DFT results

PBEsol ΔSCF on r2SCAN+rVV10 geometries run on clean TiN(100) surface, surface Ti atom (bonded to 5 N, and to C of the adsorbate; 0.1 Å above the adsorbate-free surface's top heavy atom) beside the adsorbed product of the step AlMe2(OiPr) → AlMe(OiPr)* + Me*, at a coverage of 0.86/nm² (remark: its lab check passed, but had no case like this; the program warned about the relaxation's electronic state; the product may have lower forms) finished: Ti 2p3/2 binding energy shift relative to the substrate peak = 0.19 eV
HSE06 ΔSCF on r2SCAN+rVV10 geometries run on hydroxyl-covered anatase TiO2(001) with a terminal OH density of 4.7 × 10¹⁴ cm⁻², surface Ti atom (bonded to 6 O; 1.5 Å below the adsorbate-free surface's top heavy atom) beside intact adsorbed ClF3, at a coverage of 0.78/nm² (remark: its lab check passed, but had no case like this; the real surface's full reconstruction is left out; partly dissociated, with a bond stretched by over 18%; less sure for a transition metal in a compound) finished: Ti 2p3/2 binding energy shift relative to the substrate peak = -0.11 eV